First-principles data

freestanding ZrO2 membrane with (-101) faces and 8 cation layers, derived from the monoclinic P21/c polymorph, after adsorption of 1 NH3 per 35 Å² on each of the two surfaces; r2SCAN+rVV10 (remark: not checked against measurements); Δd_1,2/d_bulk (cation layers counted from the surface, average of both surfaces): -6.5 %; Δd_2,3/d_bulk (cation layers counted from the surface, average of both surfaces): -0.7 %; Δd_3,4/d_bulk (cation layers counted from the surface, average of both surfaces): 0.9 %; Δd_4,5/d_bulk (cation layers counted from the surface, average of both surfaces): -1.0 %
freestanding HfO2 membrane with (001) faces and 2 cation layers, derived from the monoclinic P21/c polymorph, lateral cell dimensions optimized, as-cut areas used, no adsorbates; r2SCAN+rVV10 (remark: this method missed its lab check; the film left that phase as it relaxed, and what it became depends on the search); Δd_1,2/d_bulk (cation layers counted from the surface, average of both surfaces): -7.8 %
freestanding Hf0.5Zr0.5O2 membrane with (011) faces and 8 cation layers, derived from the monoclinic P21/c polymorph, ordering: alternating Hf/Zr planes, biaxial strain: -1.5%, adsorbates: none; r2SCAN+rVV10 (remark: this method missed its lab check); interlayer relaxation between cation layers 1 and 2 relative to the bulk (numbered from the surface with the higher vacuum level): -9.6 %; interlayer relaxation between cation layers 2 and 3 relative to the bulk (numbered from the surface with the higher vacuum level): 1.6 %; interlayer relaxation between cation layers 3 and 4 relative to the bulk (numbered from the surface with the higher vacuum level): 0.5 %; interlayer relaxation between cation layers 4 and 5 relative to the bulk (numbered from the surface with the higher vacuum level): 0.1 %; interlayer relaxation between cation layers 5 and 6 relative to the bulk (numbered from the surface with the higher vacuum level): 0.0 %; interlayer relaxation between cation layers 6 and 7 relative to the bulk (numbered from the surface with the higher vacuum level): 1.5 %
4-cation-layer free-standing (001) slab of α-PbO2-structured TiO2 (Pbcn), indices defined for lattice constants 4.5, 5.5, 4.9 Å, nothing adsorbed; r2SCAN+rVV10 (remark: this method missed its lab check); Δd_1,2/d_bulk (cation layers counted from the surface, average of both surfaces): -3.7 %; Δd_2,3/d_bulk (cation layers counted from the surface, average of both surfaces): 3.8 %